KLaZr2O6 (P4/mmm, no. 123), under 2.5 GPa | PBE0@PBE | theoretical bandgap 5.6 eV
LiHNb2O6 (R3) | HSE03 | theoretical bandgap 4.2 eV
marcasite-type ruthenium diphosphide (Pnnm, no. 58) | HSE | theoretical bandgap 1.1 eV; vs experiment: optical gap 1.0 eV (298 K, approximate, sintered sample, diffuse reflectance)
LaCd4 (I4/mmm, no. 139), [100]–[001] shear strain: +1.8% | GGA-PBEsol | theoretical bandgap 0.0 eV
W2Rh3Co3 (Amm2, no. 38), uniaxial strain ε = +2% along [001] | GGA-PBEsol | theoretical bandgap 0.0 eV
Ge4SSe2Te (Pm, no. 6), +1% (001) biaxial strain | LDA+SOC | theoretical bandgap 0.6 eV
zirconium disulfide (ZrS2) (P2_1/c, no. 14), (010) biaxial strain, ε∥ = +1.6%, ε⊥ = 0 | PBE0@PBE | theoretical bandgap 2.4 eV; vs experiment: unstrained ZrS2 (P-3m1): band gap 1.82 eV
rutile SnO2 (P42/mnm), +1.2% biaxial strain in the (110) plane | r2SCAN+D3(BJ) | theoretical bandgap 1.6 eV; vs experiment: unstrained SnO2 (P42/mnm): band gap 3.5 eV (approximate)
aluminum telluride (Al2Te3) (R3, no. 146) | DFT-LDA | theoretical bandgap 0.6 eV; vs experiment: Al2Te3 (phase not stated): band gap 2.4 eV
Pb2TiSnO6 (P4/mmm, no. 123) | GGA-PBEsol | theoretical bandgap 1.8 eV
AlNb3 (Fm-3m, no. 225), at the lattice parameters of AlW3 | WC | theoretical bandgap 0.0 eV; vs experiment: unstrained AlNb3 (phase not stated): band gap 0 eV (a metal, no gap)
BaPSe3 (P2_1/c, no. 14) | HSE06@PBE | theoretical bandgap 3.1 eV